{"formula": "triclinic CuHgF3", "sg": "P-1", "xc": "r2SCAN shifted to the HSE06 gap", "index of refraction at 31° to the a-axis for a wavelength of 589 nm": 1.69, "real part of the refractive index at 589 nm with the electric field 43° off the b axis": 1.74, "refractive index at 13° from [001] at a wavelength of 589 nm": 1.95}
{"formula": "monoclinic La2Bi4O9", "sg": "C2", "xc": "r2SCAN shifted to the HSE06 gap", "refractive index n at 589 nm for polarisation normal to (100)": 2.39, "refractive index along the b axis at 589 nm": 2.45, "refractive index n in the crystallographic c direction at λ = 589 nm": 2.49}
{"formula": "rhombohedral Tl3NbSe3S", "sg": "R3m", "xc": "r2SCAN+rVV10 shifted to the HSE06 gap", "n⊥c (λ = 589 nm)": 3.16, "refractive index n in the crystallographic c direction at λ = 589 nm": 3.15}
{"formula": "rhombohedral Ca4MgSe5", "sg": "R-3m", "xc": "r2SCAN+rVV10 shifted to the HSE06 gap", "n⊥c (λ = 589 nm)": 2.38, "refractive index n in the crystallographic c direction at λ = 589 nm": 2.39}
{"formula": "monoclinic InAl2N3", "sg": "Cc", "xc": "r2SCAN shifted to the HSE06 gap", "refractive index at 11° from [001] at a wavelength of 589 nm": 2.24, "refractive index along the b axis at 589 nm": 2.27, "index of refraction at 29° to the a-axis for a wavelength of 589 nm": 2.28}
{"formula": "Na3ScAs2Se6", "sg": "C2/m", "xc": "r2SCAN shifted to the HSE06 gap", "n(589 nm, E ⊥ ab)": 3.21, "refractive index along the b axis at 589 nm": 4.51, "refractive index along the a axis at 589 nm": 4.51}
{"formula": "monoclinic CaCrSi2O6", "sg": "C2/c", "xc": "r2SCAN+U shifted to the HSE06 gap", "refractive index at 33° from [001] at a wavelength of 589 nm": 1.71, "refractive index along the b axis at 589 nm": 1.73, "index of refraction at 49° to the a-axis for a wavelength of 589 nm": 1.76}
{"formula": "monoclinic InAl2Cl8", "sg": "C2/m", "xc": "r2SCAN+rVV10 shifted to the HSE06 gap", "refractive index along the b axis at 589 nm": 1.73, "refractive index along the a axis at 589 nm": 1.74, "n(589 nm, E ⊥ ab)": 1.82}
{"formula": "triclinic C8H15ClN2O", "sg": "P-1", "xc": "r2SCAN+rVV10 shifted to the HSE06 gap", "index of refraction at 21° to the a-axis for a wavelength of 589 nm": 1.57, "real part of the refractive index at 589 nm with the electric field 30° off the b axis": 1.70, "refractive index at 17° from [001] at a wavelength of 589 nm": 1.72}
{"formula": "monoclinic Ag2Sc2PaS6", "sg": "C2/m", "xc": "r2SCAN shifted to the HSE06 gap", "refractive index at 27° from [001] at a wavelength of 589 nm": 2.08, "index of refraction at 19° to the a-axis for a wavelength of 589 nm": 2.38, "refractive index along the b axis at 589 nm": 2.44}
{"formula": "monoclinic CaMgSn", "sg": "P21/m", "xc": "r2SCAN shifted to the HSE06 gap", "index of refraction at 31° to the a-axis for a wavelength of 589 nm": 4.86, "refractive index at 31° from [001] at a wavelength of 589 nm": 4.95, "refractive index along the b axis at 589 nm": 5.20}
{"formula": "orthorhombic Cs2Pd3Te4", "sg": "Fmmm", "xc": "r2SCAN+rVV10 shifted to the HSE06 gap", "refractive index along the a axis at 589 nm": 4.67, "refractive index along the b axis at 589 nm": 4.50, "refractive index n in the crystallographic c direction at λ = 589 nm": 3.92}
{"formula": "monoclinic Zr3O3N2", "sg": "Cm", "xc": "r2SCAN shifted to the HSE06 gap", "index of refraction at 6° to the a-axis for a wavelength of 589 nm": 2.24, "RI at 589 nm (close to the ab-plane normal)": 2.32, "refractive index along the b axis at 589 nm": 2.44}
{"formula": "tetragonal Gd2O2(SeO4)", "sg": "I-42m", "xc": "r2SCAN shifted to the HSE06 gap", "n⊥c (λ = 589 nm)": 1.92, "refractive index n in the crystallographic c direction at λ = 589 nm": 1.90}
{"formula": "rhombohedral SrHf4(AsO4)6", "sg": "R-3", "xc": "r2SCAN shifted to the HSE06 gap", "n⊥c (λ = 589 nm)": 1.71, "refractive index n in the crystallographic c direction at λ = 589 nm": 1.72}
{"formula": "monoclinic titanium tetrafluoride (TiF4)", "sg": "P21/c", "xc": "r2SCAN+rVV10 shifted to the HSE06 gap", "index of refraction at 27° to the a-axis for a wavelength of 589 nm": 1.63, "refractive index along the b axis at 589 nm": 1.64, "refractive index at 35° from [001] at a wavelength of 589 nm": 1.69}